Simulation summary

Calculations on the band of the antisymmetric Hf-N stretch of N bonded to two C and Hf (mixed with the rock of CH3 bonded to N; symmetric N-C stretch of CH3 bonded to N; one mode per cell) at the reacting site after the step La-O-H* + Hf(NMe2)4 → La-O-Hf(NMe2)3* + HNMe2 (earlier: LaCp3 binds at O-H and loses Cp as CpH, then H2O replaces the grafted group's Cp with OH, releasing CpH (twice)) on α-cristobalite SiO2(101) with 4.9 single silanols per nm² (1.6 nm² cell) with r²SCAN+rVV10 (remark: not checked against measurements; other bonds also changed, which the equation doesn't show; the product may have lower forms) yield an infrared intensity (per cell, field normal to the surface) of 0.6 km/mol.